Simulation summary

At the DFT-r2SCAN level, silver cadmium oxide (Ag2CdO4) [No. 88] shows a mean on-site interatomic force constant (IFC) for Ag of 400 N/m, a mean on-site interatomic force constant (IFC) for Cd of 93 N/m and a mean on-site interatomic force constant (IFC) for O of 192 N/m.
According to DFT-r2SCAN, NH4CsF2 [No. 62] has a mean on-site interatomic force constant (IFC) for Cs of 32 N/m, a mean on-site interatomic force constant (IFC) for N of 939 N/m, a mean on-site interatomic force constant (IFC) for H of 232 N/m and a mean on-site interatomic force constant (IFC) for F of 46 N/m.
According to DFT-r2SCAN, DyBi2O4I [No. 123] has a mean on-site interatomic force constant (IFC) for Dy of 178 N/m, a mean on-site interatomic force constant (IFC) for Bi of 205 N/m, a mean on-site interatomic force constant (IFC) for O of 149 N/m and a mean on-site interatomic force constant (IFC) for I of 43 N/m.
According to DFT-r2SCAN, rhombohedral strontium uranate has a mean on-site interatomic force constant (IFC) for Sr of 138 N/m, a mean on-site interatomic force constant (IFC) for U of 522 N/m and a mean on-site interatomic force constant (IFC) for O of 174 N/m.